Simulation summary

formula, case, functional, remark, result
single Ru atom adsorbed on graphene, -, transition-state theory on r²SCAN+rVV10, this method missed its lab check on barriers, hopping rate per path in the easiest direction at 25 °C 41000 s⁻¹; hopping rate per path in the easiest direction at 100 °C 2e+06 s⁻¹; hopping rate per path in the easiest direction at 250 °C 1.7e+08 s⁻¹; hopping rate per path in the easiest direction at 400 °C 2e+09 s⁻¹
GaN(0001) slab with three Cl adatoms per four first-layer Ga atoms, surface Ga atom (bonded to 3 N and Cl; 2.1 Å below the surface's top heavy atom; one of 12 alike), r²SCAN on r²SCAN+rVV10 geometries, the slab has an unscreened polarization field, "ground-state q_Bader(Ga) 1.63 e; Bader atomic charge q(Ga) in the core-hole final state, hole charge counted 1.92 e; range (max − min) of Ga 2p3/2 shifts over like atoms in the initial-state approximation 0.59 eV"
scission of SiF3CH3* into SiF2CH3* and F* on the (100) face of the δ phase of Ni2Si terminated by Ni (axes b < a < c), -, harmonic transition-state theory on RPBE//rev-vdW-DF2, "the saddle is mainly another motion than the bond's breaking; the reactant is unbound in this method, so this means little", log10 of the forward rate constant in s⁻¹ at 200 °C -0.9; log10 of the forward rate constant in s⁻¹ at 300 °C 1.4; log10 of the forward rate constant in s⁻¹ at 400 °C 3.0
the reaction cyclo[CH2CH2CH2CH2CH2CH]* → cyclo[CH2CH2CH2CH2CHCH]* + H* on Si-terminated C54-TiSi2(111), -, r²SCAN+rVV10//rev-vdW-DF2, not checked against measurements, "energy change of the surface reaction, each species adsorbed on its own 0.43 eV"
clean (110) facet of Mo, "reaction Mo(C6H6)2 → C12H11Mo* + H* (by C-H scission) at a full inhibitor layer of butanethiol (bound by BuSH → C4H9S* + ½ H2; 5.9 per nm²), 1.54 nm² periodic slab, gas held at 10 Pa", transition-state theory on r²SCAN+rVV10, "not checked against measurements; a structure isn't fully relaxed; from a constrained structure, not a true saddle; the inhibitors move aside, over an unknown barrier; with estimated vibrations", log10 of the reaction probability at 250 °C -64.1
"molecular O2 trapped interstitially in an amorphous In/Ga/Zn oxide, In:Ga:Zn = 3:2:1", "site bordering a void, geometry at charge 0: spin-triplet O2, both O atoms without metal bonds", HSE06, "a learned potential made the glass; not checked against measurements, and a related check on crystals missed; one site in one model", (0/2−) CTL below the CBM 0.26 eV; (0/−) CTL below the CBM 0.59 eV; (−/2−) CTL below the CBM -0.06 eV
"benzotriazole adsorbed on hydroxylated monoclinic ZrO2(-111), with 4.5 bridging OH per nm²", "coverage 0.75 per nm², reacted: split into C6H4N3 (on Zr) and H (on O), 1 N-H bond opened", r²SCAN+rVV10, not checked against measurements; other products may be lower, "reaction energy for chemisorption from the gas, with reaction at the surface (negative = exothermic) -2.10 eV"
underdense amorphous InGaZnO4 of density 5.24 g/cm³, "O atom (bonded to 1 In, 1 Ga and 1 Zn; 3.18 Å from the defect) at interstitial H (charge -1; as a hydroxyl; nearest metals Zn at 2.4 Å, In at 2.6 Å, In at 3.0 Å, Ga at 3.2 Å and Ga at 3.2 Å)", HSE06 on r²SCAN geometries, "such values missed their lab check; a learned potential made the glass; metals trap two of the electrons, and in HSE06 such forms are almost never as stable as charge +1; includes a lasting rearrangement of the glass", ¹⁷O quadrupole coupling constant (C_Q) 5.40 MHz